Simulation summary

Formula, Symmetry, Method, Cell volume per atom [Å3/atom]
ScRhCuZn, F-43m, r²SCAN, 14.7